When the reaction CH3NH2* → CH2NH2* + H* on W(110) is calculated with harmonic transition-state theory on r2SCAN+rVV10//rev-vdW-DF2 (remark: the same calculation in rev-vdW-DF2 missed its lab check on barriers), the log10(k1/s⁻¹), forward step, T = 200 °C is 6.3, the log10(k1/s⁻¹), forward step, T = 300 °C is 7.3, the log10(k1/s⁻¹), forward step, T = 400 °C is 8.0, the log10 of the reverse rate constant in s⁻¹ at 300 °C, per site at unit coverages is -0.3 and the base-10 logarithm of the reactive sticking coefficient at 300 °C is 0.0.
When interstitial H near the SiO2/Si0.5Ge0.5(001) interface, with the Si0.5Ge0.5 strained to Si (2.1 Å inside the Si0.5Ge0.5 from interface no. 1, bonded to 2 Si for the +1 charge state, to 1 Si for the -1 charge state) is calculated with TASK (remark: one site in one model; a metastable level in HSE06; includes a wider rearrangement of the stack; the same calculation in HSE06 missed its lab check), the trap energy ET − EV for the +1/0 transition, with respect to the Si0.5Ge0.5 valence band is 0.25 eV.
When P_N in β-silicon nitride [P63/m] (ground-state structure at each charge state q) is calculated with DD-r2SCAN (remark: not checked against measurements), the lowest diagonal component of the elastic dipole tensor in its principal axes, for charge state +2 and a Fermi level at the valence band edge (positive if it swells the crystal) is -1.0 eV, the middle eigenvalue of the elastic dipole tensor, charge state +2, EF at the valence band maximum (positive for lattice expansion) is 30.7 eV and the maximum principal elastic dipole, charge +2, EF − E_VBM = 0 (positive for expansion) is 30.7 eV.
We ran RPBE//rev-vdW-DF2 on the reaction SiF2N(CH3)2* → N(CH3)2* + SiF2* on Si-terminated PtSi(011) (axes b < a < c) and found that its transition-state energy relative to the adsorbed reactant is 0.66 eV.
When CH3N(C)CH2CN(CH)CH3(ads) on Ni(111) is calculated with r2SCAN+rVV10//rev-vdW-DF2 (remark: the same calculation in rev-vdW-DF2 missed its lab check), the formation energy referenced to gas-phase CH4, NH3 and H2 is 7.81 eV.
We ran HSE06 on a single Ti atom adsorbed on free-standing pentagonal PdS2 monolayer (remark: not checked against measurements) and found that its binding energy of the free neutral atom to the sheet (positive if bound) is 5.13 eV.
We ran transition-state theory on PBEsol on a single Al atom adsorbed on Ti(0001) (remark: the same calculation in r2SCAN+rVV10 missed its lab check on barriers; the program warned about an electronic state; only a scale, as the barrier is under 3 kT) and found that its jump rate per path along the easiest diffusion direction at 25 °C is 5.5e+11 s⁻¹, its jump rate per path along the easiest diffusion direction at 100 °C is 8.3e+11 s⁻¹, its jump rate per path along the easiest diffusion direction at 250 °C is 1.3e+12 s⁻¹ and its jump rate per path along the easiest diffusion direction at 400 °C is 1.7e+12 s⁻¹.
When the gas-phase dissociative ionization e⁻ + MnCl2 → MnCl + Cl⁺ + 2 e⁻ is calculated with r2SCAN-D4//ωB97X-D3(BJ) (remark: not checked against measurements), the thermochemical threshold at 0 K is 17.54 eV.
When an unsupported 3-cation-layer HfO2 (110) slab cleaved from the cubic Fm-3m phase (clean slab with symmetry constraints) is calculated with r2SCAN+rVV10 (remark: this method missed its lab check; keeps its phase only while its symmetry is held), the percent change in the distance between cation planes 1 and 2 with respect to the bulk (counting inward from each surface and averaging the two) is -9.2 %.
We ran scalar-relativistic ωB97M-V on a two-atom system of uncharged Li and As in free space (state: lowest found, energy reference: free atoms) (remark: not checked against measurements) and found that its interaction potential at an internuclear distance of 0.1 Å is 6988.2 eV, its interaction potential at an internuclear distance of 0.125 Å is 4862.2 eV, its interaction potential at an internuclear distance of 0.15 Å is 3528.9 eV, its interaction potential at an internuclear distance of 0.2 Å is 2009.3 eV, its interaction potential at an internuclear distance of 0.25 Å is 1239.6 eV and its interaction potential at an internuclear distance of 0.3 Å is 819.5 eV.
When the intermediate in the aqueous oxidation of the Si-Ge bond of Si(GeH3)2F-GeH3 (a cluster model of SiGe) by peracetic acid (3 further explicit waters, etchant at 1 mol/L, multistep oxidation; at this point: adduct) is calculated with ωB97M-V/SMD//B3LYP-D4, the WBI of the Si–Ge bond to the leaving group is 0.93, the IAO atomic charge at the Si centre is 0.69 e, the IAO-derived partial atomic charge on the Ge being displaced is 0.20 e and the WBI(Si–O, new bond) is 0.33.
We ran transition-state theory on HSE06-D3(BJ)//r2SCAN+rVV10 on HfCl4 adsorbed on a full inhibitor layer of acetylacetone (enol) (bound by Hacac + OH* → C5H7O2* + H2O; 2.0 per nm²) on amorphous TiO2 film surface with an areal OH density of 4.1/nm² (surface cell area 1.46 nm², p = 10 Pa) (remark: not checked against measurements; one patch of a glass that a learned potential made; with estimated vibrations) and found that its lg θeq for molecular adsorption at 250 °C, with no reactions considered is 0.0.
We ran r2SCAN+rVV10 on one H2 molecule in glassy SiO2 (energetically preferred site in one glass model, centered 3.03 Å from the nearest atom of the unperturbed network, closest approach H–O at 2.74 Å, guest at rest) (remark: a learned potential made the glass) and found that its highest harmonic frequency from the guest-only partial Hessian is 4360 cm^-1, its ω_harm of the guest (2nd highest mode, fixed host) is 250 cm^-1, its guest harm. vib. freq. (3rd highest, glass fixed) is 210 cm^-1 and its 4th highest harmonic frequency from the guest-only partial Hessian is 130 cm^-1.
We ran rev-vdW-DF2 on AlCp adsorbed on Al/Ir-terminated IrAl(110) and found that its minimum adsorbate–surface Al–Ir distance is 2.49 Å, its minimum Al-Al bond length between adsorbate and surface is 2.92 Å, its r_max(Al–C), adsorbate-internal bonds is 2.25 Å and its longest C-C bond length in the adsorbate is 1.43 Å.
When substitutional Ge on the Ga site in freestanding GaS monolayer is calculated with r2SCAN+rVV10, the stable defect charge q (EF = midgap) is 1 e.
When GaN:B (8.33 cat%), layered hexagonal structure with the layers fixed flat (on a wurtzite-phase (0001) template at -3% epitaxial strain, single quasirandom Ga44B4N48 supercell) is calculated with r²SCAN (remark: not checked against measurements), the energy relative to the wurtzite film is 531.1 meV per formula unit.
We ran ωB97X-D3(BJ) on gaseous Pd(CO)3⁻ (doublet, anion of: tricarbonylpalladium) and found that its net atomic charge of palladium in the Hirshfeld scheme is 0.23 e, its net charge on each carbonyl ligand from Hirshfeld population analysis is -0.41 e, its Hirshfeld spin density on Pd is 0.12 and its Hirshfeld spin population on each CO ligand is 0.29.
We ran PBE0-D3(BJ)//ωB97X-D3(BJ) on the gas-phase ion-pair formation e⁻ + Ru(acac) → Ru⁺ + acac⁻ + e⁻ (acac: acetylacetonato) (remark: not checked against measurements; a ground state's spin is unsure; an atom's spin-orbit lowering may be too small) and found that its thermochemical threshold at 0 K is 7.83 eV.
When gaseous SiMe2F2⁺ (doublet, cation of: difluorodimethylsilane) is calculated with ωB97X-D3(BJ), the max. Hirshfeld spin population per Me ligand is 0.64 and the Hirshfeld spin density on each fluorine atom is 0.03.
When a Ga atom (bonded to 5 O; 1.99 Å from the defect) at an O vacancy holding one H (charge -1; as H on metal; the missing O was bonded to 1 Ga and 3 Zn; nearest metals Ga at 1.6 Å, Zn at 1.6 Å, Ga at 2.0 Å, Ga at 3.2 Å and Ga at 3.3 Å) in amorphous 1:3:2 indium-gallium-zinc oxide is calculated with HSE06 on r2SCAN geometries (remark: such values missed their lab check; a learned potential made the glass; it may ionize in a larger cell; metals trap two of the electrons, and in HSE06 such forms are almost never as stable as charge +1), the ⁷¹Ga QCC (C_Q) is -16.0 MHz.
When V_O defect in the interface region of a-Al2O3 on a-SiO2 (4.1 Å from interface 2 in a-Al2O3, coordinated by 3 Al) is calculated with HSE06 (remark: one site in one model; includes a wider rearrangement of the stack; the carrier is trapped on other atoms nearby; not converged with the cell's size; an unsure charge correction; a lower structure may be missing; this method missed its lab check), the disproportionation energy U_eff for 2 D^q → D^(q+1) + D^(q−1), q = +1 is -0.31 eV.
We ran PBEsol on Al_i in silicon (q = +1) (remark: from a small supercell, whose images affect the defect strongly) and found that its aluminum–silicon distance for the 4 closest silicon neighbors is 2.48 Å, its force constant k of the Al–Si stretch (4 nearest Si atoms) is 5.0 eV/Å², its Al–Si distance (5th to 10th nearest Si atoms) is 2.75 Å and its Al–Si stretching force constant for the 5th to 10th nearest Si atoms is 1.9 eV/Å².
We ran PBE0-D3(BJ)//ωB97X-D3(BJ) on the gas-phase dissociative ionization e⁻ + SiCl2(OMe) → SiCl(OMe) + Cl⁺ + 2 e⁻ (remark: not checked against measurements) and found that its thermochemical threshold at 0 K is 15.82 eV.
We ran HSE06 ΔSCF on r2SCAN geometries on a nearest-neighbor Sn_Zn–Ga_Zn pair in zinc oxide (charge +1, atom: O with 1 Ga at 1.84 Å and 2 Zn at 2.00 Å, 1.8 Å from the defect) (remark: such values missed their lab check) and found that its O 1s core-level shift (CLS) referenced to the ideal bulk crystal is 0.13 eV.
We ran transition-state theory on r2SCAN+rVV10 on tricarbonyl(trimethylenemethane)ruthenium adsorbed on a full inhibitor layer of CF3COOH (bound by CF3COOH → C2O2F3* + ½ H2; 5.6 per nm²), less one molecule per cell, on bare TiN(100) surface (surface cell area 1.78 nm², p = 10 Pa) (remark: not checked against measurements; its electronic state is in doubt; with estimated vibrations) and found that its lg θeq for molecular adsorption at 250 °C, with no reactions considered is -7.8.
When B1-phase Al0.75Sc0.25N with In occupying 2.08% of cation sites (0 GPa, Al35Sc12InN48 quasirandom supercell, single configuration) is calculated with r²SCAN (remark: the same calculation in r2SCAN+rVV10 missed its lab check), the ΔE vs. wurtzite (B4) is 219.8 meV per formula unit.
We ran r²SCAN on an O atom (bonded to 1 In, 1 Ga and 1 Zn; 3.63 Å from the defect) at an O vacancy holding one H (charge -1; as H on metal; the missing O was bonded to 2 In and 1 Zn; nearest metals In at 2.0 Å, Zn at 2.3 Å, In at 2.5 Å, Ga at 2.8 Å and Ga at 3.4 Å) in amorphous 3:2:1 indium-gallium-zinc oxide (remark: not checked against measurements; a learned potential made the glass; it may ionize in a larger cell; metals trap two of the electrons, and in HSE06 such forms are almost never as stable as charge +1; without the cell's charged background, about 0.2 eV higher per unit of positive charge; with the core hole its sign may differ) and found that its ΔEB(O 1s, initial state) with respect to the pristine-film O average is -0.31 eV and its initial-state ΔBE(O 1s) vs. the same atom without the defect is 0.09 eV.
When the gas-phase dissociation HfCl3(OMe)⁺ → HfCl2(OMe) + Cl⁺ is calculated with ωB97M-V//ωB97X-D3(BJ) (remark: not checked against measurements), the E_diss at 0 K is 7.68 eV.
When a Ga atom (bonded to 4 O; 2.58 Å from the defect) at interstitial H (charge -1; as a hydroxyl; nearest metals Zn at 2.5 Å, Ga at 2.6 Å, Zn at 2.6 Å, Ga at 2.8 Å and In at 2.8 Å) in InGaZnO4 (amorphous, quench rate = 270 K/ps) is calculated with r²SCAN (remark: not checked against measurements; a learned potential made the glass; it may ionize in a larger cell; metals trap two of the electrons, and in HSE06 such forms are almost never as stable as charge +1; without the cell's charged background, about 0.2 eV higher per unit of positive charge; with the core hole its sign may differ), the ΔEB(Ga 1s, initial state) with respect to the pristine-film Ga average is -0.42 eV and the initial-state ΔBE(Ga 1s) vs. the same atom without the defect is 0.07 eV.
When gaseous Mo(CO)4(CNMe) (name: tetracarbonyl(methyl isocyanide)molybdenum) is calculated with ωB97X-D3(BJ), the net atomic charge of molybdenum in the Hirshfeld scheme is 0.26 e, the lowest Hirshfeld charge on any carbonyl ligand is -0.16 e, the maximum Hirshfeld partial charge among the CO ligands is -0.07 e and the Hirshfeld charge on the methyl isocyanide ligand is 0.14 e.
When the gas-phase dissociation Zr(SiH3)Cl3⁺ → ZrCl3 + SiH3⁺ is calculated with ωB97M-V//ωB97X-D3(BJ) (remark: not checked against measurements), the E_diss at 0 K is 1.36 eV.
When the product complex of the gas-phase ligand exchange Pt(CH3)2(cod) + AlCl3 → Pt(CH3)(cod)Cl + Al(CH3)Cl2 (singlet; cod: 1,5-cyclooctadiene) is calculated with r2SCAN-D4//ωB97X-D3(BJ) (remark: not checked against measurements), the ΔH_298 with respect to the isolated reactants is -93.5 kJ mol⁻¹.